r2SCAN+rVV10 with HSE06 band edges run on P63/mmc BN(0001) on R-3m Bi2Te2Se(0001) finished: valence offset (film less substrate) = -1.38 eV, conduction offset (film less substrate) = 3.84 eV
PBEsol run on CaCu2O4 [I41/a] finished: bulk modulus = 127 GPa
r2SCAN+rVV10 with HSE06 band edges run on TaS₂ contact to monolayer HfSe₂ (remark: this method failed a lab check: a barrier's change between two contacts, against spectra) finished: electron barrier = 1.11 eV, hole barrier = 0.0253 eV
r2SCAN+rVV10 run on Ti₃O (0001) (P-31c)/Mg₃Sb₂ (0001) (P-3m1) interface finished: shortest distance across = 2.78 Å, interface dipole = 1.80 eV
r2SCAN with HSE06 band edges run on GdSi on GaP(110) (remark: this method failed a lab check: a barrier's change between two contacts on one III–V crystal; this method failed a lab check: a barrier's change between two nitrides or other such compounds on Si or Ge; 4f levels left out) finished: electron barrier = 1.56 eV, hole barrier = 0.674 eV
r2SCAN run on Ca₂PbTiO₆ [No. 146] finished: magnetic moment = 0.0 μB per atom
r2SCAN+rVV10 run on MgO (100) (Fm-3m)/RuSi (100) (P2₁3) interface finished: work of separation = 0.879 J/m², shortest distance across = 1.86 Å, interface dipole = -1.92 eV
r2SCAN+rVV10 run on P63/mmc Ru(0001) on Pnma YAlO3(110) finished: shortest distance across = 2.11 Å, interface dipole = 1.41 eV